| formula | space group | case | theory | result |
|---|---|---|---|---|
| ScZrC2 | R-3m | - | SevenNet-0 (machine-learned potential) | G_Hill 119.1 GPa; VRH Young's modulus 299.4 GPa; elastic constant C11 364.7 GPa; elastic constant C12 125.8 GPa; elastic constant C13 133.4 GPa; elastic constant C33 333.8 GPa |
| ordered NiGe0.125Si0.875 | Cm, No. 8 | ε_biax = +0.8% in the (001) plane | PET-OMAD-S (machine-learned potential) | strain energy 0.954 meV/atom; mean in-plane stress (negative in compression) 1.586 GPa |
| NbN (niobium nitride) | P63mc, No. 186 | - | PBE | D(EF) 0.291 states/eV per atom; mean Fermi speed 3.124 10⁵ m/s; E − E(P63/mmc) 359.5 meV/atom |
| PbCd2SSe2 | P-3m1, No. 164 | ε_biax = +2.4% in the (0001) plane | PET-MAD-S 1.6 (machine-learned potential) | strain energy 8.140 meV/atom; mean in-plane stress (negative in compression) 2.237 GPa |